First-principles data

formula; symmetry; case; theory; remark; result
reaction of Zr(CH₃O)₂Cl₂ with CH₃OH to form Zr(CH₃O)₃Cl and HCl in the gas phase; -; -; ωB97X-D3(BJ); -; "reaction entropy ΔS_r (298 K, 1 bar) -13.6 J/(mol K); vibrational zero-point term in Δ_rH -12.0 kJ mol⁻¹"
reaction Rh(CH2CHCH2)(CO)2* → Rh(CH2CCH2)(CO)2* + H* on Si-terminated MnP-type RhSi(011) (axes b < a < c) precovered with 12.6 H per nm²; -; slab area 1.58 × 10⁻¹⁴ cm² per cell; rev-vdW-DF2; "this method missed its lab check on clean surfaces' barriers; the layer rearranges into a higher form than its reference, and a lower one may exist; the barrier may be too low, as DFT didn't follow the whole path"; "intrinsic activation energy of the surface step, from the adsorbed reactant 1.95 eV; energy of the activated complex relative to the reactant in the gas phase 0.26 eV; change in apparent activation energy relative to the clean surface, both measured from the gas phase 1.28 eV"
bare InP(110) surface; -; Cl atom (bonded to Si, and to In of the surface) of intact adsorbed SiMe3Cl, surface concentration Γ = 0.68 nm⁻²; HSE06 ΔSCF on r²SCAN+rVV10 geometries; not checked against measurements; core-level shift (CLS) of Cl 2p3/2 with respect to Cl bound to Si in the free chlorotrimethylsilane molecule -0.44 eV
corundum (alumina); -; C replacing O adjacent to Zn replacing Al (CO–ZnAl), charge +2, spin 1/2, about C1 symmetry, nucleus: C with 2 O at 1.41 to 1.42 Å, 1 Zn at 2.11 Å and 1 Al at 2.18 Å, part of the defect and with the most spin; HSE; -; "¹³C Fermi contact term a 109 MHz; b(¹³C) (where A∥ = a + 2b) 70.8 MHz; ∫(ρ↑ − ρ↓) dV over the atom's Voronoi cell 0.602 electrons; s-orbital spin population in the atom's PAW sphere 0.027 electrons; N_p↑ − N_p↓ in the atom's PAW sphere 0.356 electrons"
beta-Ga2O3; C2/m; F on O's site next to Li on Ga's site, charge +1, spin 1, on the Ga site with 4 O at a mean 1.84 Å and the O site with 3 Ga at a mean 1.91 Å, about Cs symmetry, nucleus: F with 1 Li at 1.88 Å and 2 Ga at 2.04 Å, part of the defect, 3.02 Å from the atom with the most spin; r²SCAN on HSE06 geometries; -; ∫(ρ↑ − ρ↓) dV over the atom's Voronoi cell 0.002 electrons
single H trapped at an O vacancy in amorphous In–Sn–O with an In:Sn cation ratio of 5:1; -; charge: +1, H–In bonds: 1.93 Å and 2.14 Å, nearest O to H: 2.56 Å; r²SCAN; "a learned potential made the glass; this method's wavenumbers just missed their lab check"; "top harmonic frequency among the H vibrations 1214 cm-1; net atomic charge of H from Bader analysis -0.50 e"
bare RuO₂(110) surface; -; ordered monolayer of the sulfonic acid C12H26O3S (R-SO3H → RSO3* + H*, R = dodecyl, H* on a surface anion), 2.55 molecules per square nanometre, with 1 in the computational cell; r²SCAN+rVV10 on rev-vdW-DF2 geometries; "not checked against measurements; r2SCAN+rVV10's magnetism here may be an artefact"; work function Φ of the uncoated substrate 5.60 eV
amorphous InGaZnO_x (In/Ga/Zn molar ratio 10/1/1); -; In atom (bonded to 6 O at 2.13 to 2.24 Å), no defects, quench #5; r²SCAN with semicore states; "such values missed their lab check, which had only other elements; a learned potential made the glass"; ¹¹⁵In quadrupole coupling C_Q (eQV_zz/h) 105 MHz
Si(111) with an overlayer of SiO₂; -; "O atom (bonded to 2 Si at 1.62 to 1.66 Å with an angle of 135°; 3.5 Å from the defect's centre; 0.5 Å into the amorphous SiO2 from the interface) at a Si dangling bond (backed by three Si, a centre of the Pb family) (charge -1; 0.7 Å into the Si from the interface) in a stack"; HSE06 ΔSCF; "atoms' shifts narrowly missed their lab check; one small model of the interface"; O 1s binding energy shift relative to the average inside the defect-free amorphous SiO₂ -1.56 eV
monoclinic zirconia; P2₁/c; N replacing O adjacent to Sr replacing Zr (NO–SrZr), charge +2, spin 1/2, on the O site with 3 Zr at a mean 2.09 Å, about C1 symmetry, nucleus: Sr with 7 O at 2.28 to 3.05 Å, part of the defect, 3.39 Å from the atom with the most spin; HSE; the isotropic part lacks core polarization; "isotropic ⁸⁷Sr hyperfine coupling constant -0.34 MHz; axial hyperfine constant b(⁸⁷Sr) (with A∥ = a + 2b) -0.16 MHz"
Sb cluster of 2 atoms on β-Si₃N₄(10-10) carrying 4.5 NH₂/nm² and 4.5 NH/nm²; -; lowest total energy among the structures sampled, no cluster-surface reaction; HSE06+D3(BJ)//r²SCAN+rVV10; "the same calculation in r2SCAN+rVV10 missed its lab check; may include a change of the surface itself"; "per-atom dissociation energy of the supported cluster into isolated adatoms 1.35 eV; detachment energy of one atom to an isolated adatom 2.71 eV; E_b/n relative to isolated gas-phase atoms (positive = bound) 1.95 eV"
gas-phase reaction Mo(N(CH3)2)4 + Si(NH2)4 → Mo(NHSi(NH2)3)(N(CH3)2)3 + HN(CH3)2; -; "second reactant: a molecular model of an amino group; surface modeled: silicon nitride"; ωB97M-V//ωB97X-D3(BJ); another of the model's groups binds in the highest saddle, which may lie too low; "Eckart-barrier tunneling enhancement factor at the highest saddle point at 100 °C 2.2; Eckart-barrier tunneling enhancement factor at the highest saddle point at 200 °C 1.6; Eckart-barrier tunneling enhancement factor at the highest saddle point at 300 °C 1.4; Eckart-barrier tunneling enhancement factor at the highest saddle point at 400 °C 1.3"
HfO₂ (polar orthorhombic Pca2₁) doped with Sc on 6.25% of the cation sublattice and charge-balanced by vacancies on 1.56% of O sites; -; (111) film with ε_xx = ε_yy = +2% in the film plane, one Hf₃₀Sc₂O₆₃ SQS supercell, all polar units switched together via the tetragonal phase; GGA-PBEsol; "the same calculation in r2SCAN+rVV10 missed its lab check; real films switch at far lower fields"; "intrinsic coercive field from max. dE/dP along the path, forward switching 10.9 MV/cm; backward intrinsic coercive field (maximum-slope estimate from the switching path) 11.5 MV/cm"
amorphous InGaZnO_x (In/Ga/Zn molar ratio 1/3/6); -; "Zn atom (bonded to 4 O; 3.39 Å from the defect) at an O vacancy with one H 2.9 Å away (charge -1; as H on metal; the missing O was bonded to 1 Ga and 3 Zn; the metals nearest to the vacant site are Zn at 1.7 Å, Ga at 1.7 Å, Zn at 1.7 Å, Zn at 2.6 Å and Zn at 2.9 Å)"; r²SCAN; "not checked against measurements; a learned potential made the glass; metals trap two of the electrons, and in HSE06 such forms are almost never as stable as charge +1; without the cell's charged background, about 0.2 eV higher per unit of positive charge; with the core hole its sign may differ"; "initial-state zinc 1s core-electron binding energy minus its mean value in the film without defects 0.02 eV; initial-state zinc 1s core-electron binding energy minus that of the same atom without the defect -0.01 eV"
Si (Fd-3m) with S on 3.12% of the Si sites (1.5×10²¹ cm⁻³); -; periodic array of neutral dopants, at the undoped r2SCAN lattice, no spin-orbit coupling; LAK on r²SCAN geometries; "not checked against measurements; its carriers are neither clearly free nor bound; the conduction band edge is ill-defined"; "doping-induced shift of the lowest level of the split conduction band edge -0.369 eV; unfolded spectral weight of the lowest component of the split conduction band minimum 57 %; ΔE_C on doping, 2nd-lowest sublevel of the split edge 0.211 eV; fraction of conduction-band-edge spectral weight in the second lowest of the split levels 36 %"
monoclinic hafnium oxide; -; Mg replacing Hf adjacent to W replacing Hf (MgHf–WHf), charge +1, spin 1/2, about C1 symmetry, nucleus: Hf with 7 O at 2.03 to 2.21 Å, 2.17 Å from the atom with the most spin; PBEsol on HSE06 geometries; this charge is never the stable one; ∫(ρ↑ − ρ↓) dV over the atom's Voronoi cell -0.011 electrons